{"formula": "electron-attachment-induced dissociation of gaseous SrI into I⁻ and a neutral strontium atom", "xc": "PBE0-D3(BJ)//ωB97X-D3(BJ)", "remark": "not checked against measurements; the neutral has a lower form", "thermochemical threshold at 0 K [eV]": 0.06}
{"formula": "gas-phase dissociative electron attachment e⁻ + FeCp2 → FeCp + Cp⁻", "xc": "ωB97M-V//ωB97X-D3(BJ)", "remark": "not checked against measurements; a ground state's spin is unsure", "thermochemical threshold at 0 K [eV]": 2.47}
{"formula": "gas-phase EI fragmentation POCl2 + e⁻ → [PCl2]⁺ + O + 2e⁻", "xc": "ωB97M-V//ωB97X-D3(BJ)", "remark": "not checked against measurements", "thermochemical threshold at 0 K [eV]": 13.28}
{"formula": "gas-phase dissociative ionization e⁻ + In(NMe3) → In⁺ + NMe3 + 2 e⁻", "xc": "ωB97M-V//ωB97X-D3(BJ)", "remark": "not checked against measurements", "thermochemical threshold at 0 K [eV]": 6.10}
{"formula": "gas-phase dissociative ionization e⁻ + GaMe(NH2) → Ga(NH2)⁺ + CH3 + 2 e⁻", "xc": "B2GP-PLYP-D3(BJ)//ωB97X-D3(BJ)", "remark": "not checked against measurements", "thermochemical threshold at 0 K [eV]": 9.59}
{"formula": "gas-phase DEA channel Mo(CO)2 + e⁻ → Mo(CO)⁻ + CO", "xc": "r2SCAN-D4//ωB97X-D3(BJ)", "remark": "not checked against measurements; a ground state's spin is unsure", "thermochemical threshold at 0 K [eV]": 1.25}
{"formula": "gas-phase DEA reaction CF3OCH3 + e⁻ → CF3OCH2 + H⁻", "case": "parent molecule: methyl trifluoromethyl ether", "xc": "r2SCAN-D4//ωB97X-D3(BJ)", "remark": "not checked against measurements", "thermochemical threshold at 0 K [eV]": 3.37}
{"formula": "gas-phase dissociative ionization e⁻ + SiH3(OMe) → SiH3⁺ + OCH3 + 2 e⁻", "xc": "CCSD(T)//ωB97X-D3(BJ)", "remark": "not checked against measurements", "thermochemical threshold at 0 K [eV]": 12.83}
{"formula": "gas-phase dissociative electron attachment e⁻ + AlH(OMe)2 → Al(OMe)2⁻ + H", "xc": "ωB97M-V//ωB97X-D3(BJ)", "remark": "not checked against measurements", "thermochemical threshold at 0 K [eV]": 2.16}
{"formula": "dissociative electron ionisation of an isolated IrO(OH)2 molecule giving neutral Ir(OH)2, O⁺ and 2 outgoing electrons", "xc": "r2SCAN-D4//ωB97X-D3(BJ)", "remark": "not checked against measurements; includes a large, rough spin-orbit shift; a ground state's spin is unsure", "thermochemical threshold at 0 K [eV]": 18.89}
{"formula": "gas-phase ion-pair formation e⁻ + PH2(NEtMe) → PH2⁻ + NEtMe⁺ (rearranged) + e⁻", "xc": "CCSD(T)//ωB97X-D3(BJ)", "remark": "not checked against measurements", "thermochemical threshold at 0 K [eV]": 6.78}
{"formula": "gas-phase negative ion formation via e⁻ + CH2I → CHI⁻ + H", "xc": "PBE0-D3(BJ)//ωB97X-D3(BJ)", "remark": "not checked against measurements", "thermochemical threshold at 0 K [eV]": 2.71}